polar o-Hf₀.₇₅Zr₀.₂₅O₂ with 6.25% of the cations replaced by Sc and 1.56% of the O sites left vacant as compensation, cell relaxed to zero stress, single Hf₂₃Zr₇Sc₂O₆₃ SQS, all units switched together via the tetragonal structure
functional: r2SCAN+rVV10
remark: not checked against measurements
polarization switching barrier: 56.3 meV per formula unit
ΔE between final and initial polarization states, E_final − E_initial, with dopants kept on their original sites: 6.0 meV per formula unit
spontaneous polarization Ps (half the switched charge along c): 50.3 μC/cm²

polar o-ZrO₂ with 6.25% of the cations replaced by Ba and 3.12% of the O sites left vacant as compensation, (111) film under -2% biaxial strain, one quasirandom Zr₃₀Ba₂O₆₂ supercell, lowest of the unconstrained polarization-reversal paths found, 32 f.u. reversed
functional: DFT-LDA
remark: not checked against measurements; the path passes a structure below both polar states
polarization switching barrier: 19.1 meV per formula unit

ZrO₂ in space group Pca2₁ (No. 29), (101) film, ε_biax = +1%, homogeneous ferroelectric switching with a tetragonal intermediate structure
functional: r2SCAN meta-GGA
remark: not checked against measurements
polarization switching barrier: 35.6 meV per formula unit
spontaneous polarization Ps (half the switched charge along c): 48.7 μC/cm²

polar o-Hf₀.₇₅Zr₀.₂₅O₂ with 6.25% of the cations replaced by Al and 1.56% of the O sites left vacant as compensation, σ = 0, Hf₂₃Zr₇Al₂O₆₃ SQS (one configuration), lowest path found for P reversal of 32 f.u., no constraint on the path
functional: r2SCAN meta-GGA
remark: not checked against measurements
polarization switching barrier: 29.6 meV per formula unit

wurtzite AlN with 4.17% Be and 4.17% Zr on the cation sublattice, σ = 0, Al₄₄Be₂Zr₂N₄₈ SQS (one configuration), lowest path found for P reversal of 48 f.u., no constraint on the path
functional: r2SCAN+rVV10
remark: not checked against measurements
polarization switching barrier: 82.1 meV per formula unit

polar o-Hf₀.₅Zr₀.₅O₂ with 6.25% of the cations replaced by Li and 4.69% of the O sites left vacant as compensation, cell relaxed to zero stress, single Hf₁₅Zr₁₅Li₂O₆₁ SQS, all units switched together through Pbcm, oxygen penetrating the cation planes
functional: r2SCAN meta-GGA
remark: not checked against measurements; the polar phase is strongly distorted
polarization switching barrier: 174.1 meV per formula unit
ΔE between final and initial polarization states, E_final − E_initial, with dopants kept on their original sites: 26.3 meV per formula unit
spontaneous polarization Ps (half the switched charge along c): 71.3 μC/cm²

Ge,Sn-codoped polar orthorhombic ZrO₂ (Pca2₁) with 6.25% Ge and 6.25% Sn on the cation sites, zero external stress, one special quasi-random Zr₂₈Ge₂Sn₂O₆₄ cell, domain-wall-free switching with interchange of the spacer and polar layers
functional: r2SCAN+rVV10
remark: not checked against measurements
polarization switching barrier: 8.1 meV per formula unit
ΔE between final and initial polarization states, E_final − E_initial, with dopants kept on their original sites: -5.6 meV per formula unit
spontaneous polarization Ps (half the switched charge along c): 37.1 μC/cm²

wurtzite GaN with Be on 25% of the cation sites and Si on 25% of the cation sites, stress-free, one quasi-random Ga24Be12Si12N48 cell, uniform polarization reversal through the layered hexagonal structure
functional: DFT-LDA
remark: not checked against measurements
polarization switching barrier: 471.6 meV per formula unit
ΔE between final and initial polarization states, E_final − E_initial, with dopants kept on their original sites: 2.2 meV per formula unit
spontaneous polarization Ps (half the switched charge along c): 149.5 μC/cm²

polar orthorhombic (Pca21) Hf0.5Zr0.5O2 with Y on 12.5% of the cation sites and compensating vacancies on 3.12% of the O sites, (001) film at +2% biaxial strain, one quasi-random Hf14Zr14Y4O62 cell, uniform polarization reversal with oxygen crossing the cation planes, through Pbcm
functional: HSE06 on r2SCAN+rVV10 geometries
remark: not checked against measurements
polarization switching barrier: 199.7 meV per formula unit

Sc,F-codoped polar orthorhombic Hf₀.₅Zr₀.₅O₂ (Pca2₁) with Sc on 3.12% of cation sites and F on 1.56% of anion sites, cell relaxed to zero stress, single Zr₁₆Hf₁₅ScO₆₃F SQS, all units switched together via the tetragonal structure
functional: r2SCAN+rVV10
remark: not checked against measurements
polarization switching barrier: 63.7 meV per formula unit
ΔE between final and initial polarization states, E_final − E_initial, with dopants kept on their original sites: 4.9 meV per formula unit
spontaneous polarization Ps (half the switched charge along c): 52.5 μC/cm²

Y,W-codoped polar orthorhombic ZrO₂ (Pca2₁) with 12.5% Y and 6.25% W on the cation sites, σ = 0, Zr₂₆Y₄W₂O₆₄ SQS (one configuration), lowest path found for P reversal of 32 f.u., no constraint on the path
functional: HSE06 on r2SCAN+rVV10 geometries
remark: not checked against measurements; the path passes a structure below both polar states
polarization switching barrier: 5.0 meV per formula unit

wurtzite Al₀.₇₅Sc₀.₂₅N with Hf on 2.08% of the cation sites and C on 2.08% of the anion sites, σ = 0, Al₃₅Sc₁₂HfCN₄₇ SQS (one configuration), lowest path found for P reversal of 48 f.u., no constraint on the path
functional: HSE06 on r2SCAN+rVV10 geometries
remark: not checked against measurements
polarization switching barrier: 65.0 meV per formula unit

La,Ta-codoped polar orthorhombic HfO₂ (Pca2₁) with 6.25% La and 6.25% Ta on the cation sites, (001) thin film, in-plane biaxial strain 0%, one Hf₂₈La₂Ta₂O₆₄ quasirandom supercell, homogeneous ferroelectric switching along the Pbcm path in which O²⁻ penetrates the cation planes
functional: HSE06 on r2SCAN+rVV10 geometries
remark: not checked against measurements
polarization switching barrier: 182.7 meV per formula unit

wurtzite Al₀.₇₅Sc₀.₂₅N with 4.17% Mg and 4.17% Zr on the cation sublattice, σ = 0, Al₃₂Sc₁₂Zr₂Mg₂N₄₈ SQS (one configuration), lowest path found for P reversal of 48 f.u., no constraint on the path
functional: HSE06 on r2SCAN+rVV10 geometries
remark: not checked against measurements
polarization switching barrier: 63.8 meV per formula unit

Sr,Nb-codoped polar orthorhombic HfO₂ (Pca2₁) with 3.12% Sr and 6.25% Nb on the cation sites, σ = 0, Hf₂₉Nb₂SrO₆₄ SQS (one configuration), lowest path found for P reversal of 32 f.u., no constraint on the path
functional: DFT-LDA
remark: not checked against measurements
polarization switching barrier: 56.1 meV per formula unit

wurtzite Al₀.₆₇Sc₀.₃₃N with 8.33% Zn and 8.33% Si on the cation sublattice, σ = 0, Al₂₄Sc₁₆Si₄Zn₄N₄₈ SQS (one configuration), lowest path found for P reversal of 48 f.u., no constraint on the path
functional: GGA-PBEsol
remark: not checked against measurements
polarization switching barrier: 58.7 meV per formula unit

Ca-doped wurtzite ZnO with Ca on 8.33% of cation sites, (0001) film under +1% biaxial strain, one quasirandom Zn₄₄Ca₄O₄₈ supercell, lowest of the unconstrained polarization-reversal paths found, 48 f.u. reversed
functional: HSE06 on r2SCAN+rVV10 geometries
remark: not checked against measurements
polarization switching barrier: 48.7 meV per formula unit

polar o-Hf₀.₅Zr₀.₅O₂ with 6.25% of the cations replaced by Er and 1.56% of the O sites left vacant as compensation, (111) thin film, in-plane biaxial strain 0%, one Hf₁₅Zr₁₅Er₂O₆₃ quasirandom supercell, homogeneous ferroelectric switching along the Pbcm path in which O²⁻ penetrates the cation planes
functional: r2SCAN+rVV10
remark: not checked against measurements
polarization switching barrier: 149.3 meV per formula unit
ΔE between final and initial polarization states, E_final − E_initial, with dopants kept on their original sites: 3.4 meV per formula unit
spontaneous polarization Ps (half the switched charge along c): 66.5 μC/cm²
out-of-plane spontaneous polarization: 38.7 μC/cm²

polar o-ZrO₂ with 6.25% of the cations replaced by La and 1.56% of the O sites left vacant as compensation, (001) film, +2% biaxial strain, Zr₃₀La₂O₆₃ SQS cell, homogeneous polarization switching via the tetragonal phase
functional: GGA-PBEsol
remark: not checked against measurements
polarization switching barrier: 35.1 meV per formula unit
ΔE between final and initial polarization states, E_final − E_initial, with dopants kept on their original sites: 30.7 meV per formula unit
spontaneous polarization Ps (half the switched charge along c): 37.8 μC/cm²

wurtzite GaN with 4.17% Li and 4.17% P on the cation sublattice, no applied stress, one quasirandom Ga₄₄Li₂P₂N₄₈ supercell, single-domain homogeneous reversal by way of the h-BN-type structure
functional: HSE06 on r2SCAN+rVV10 geometries
remark: not checked against measurements
polarization switching barrier: 461.7 meV per formula unit

polar orthorhombic (Pca21) ZrO2 with C on 1.56% of the anion sites and compensating vacancies on 1.56% of the O sites, stress-free, Zr32CO62 cell, lowest unconstrained path found for polarization reversal in 32 formula units
functional: GGA-PBEsol
remark: not checked against measurements; its saddle is one of uniform reversal
polarization switching barrier: 15.4 meV per formula unit

wurtzite AlN with Hf on 2.08% of the cation sites and C on 2.08% of the anion sites, σ = 0, Al₄₇HfCN₄₇ SQS (one configuration), lowest path found for P reversal of 48 f.u., no constraint on the path
functional: GGA-PBEsol
remark: not checked against measurements
polarization switching barrier: 83.6 meV per formula unit

ZrO₂ (Pca2₁) doped with Sn at 6.25% of the cation sublattice, Zr₃₀Sn₂O₆₄ SQS (one configuration), (001) film strained biaxially by 0%, collective polarization reversal with role reversal of polar and spacer layers
functional: GGA-PBEsol
remark: not checked against measurements
polarization switching barrier: 38.5 meV per formula unit
ΔE between final and initial polarization states, E_final − E_initial, with dopants kept on their original sites: 0.0 meV per formula unit
spontaneous polarization Ps (half the switched charge along c): 52.2 μC/cm²

anion-doped polar o-Hf₀.₅Zr₀.₅O₂ with 3.12% of the anion sites occupied by N and 1.56% of the O sites vacant as charge compensation, (001) film, -2% biaxial strain, Hf₁₆Zr₁₆O₆₁N₂ SQS cell, homogeneous polarization switching via the tetragonal phase
functional: r2SCAN+rVV10
remark: not checked against measurements
polarization switching barrier: 48.7 meV per formula unit
ΔE between final and initial polarization states, E_final − E_initial, with dopants kept on their original sites: 13.8 meV per formula unit
spontaneous polarization Ps (half the switched charge along c): 55.3 μC/cm²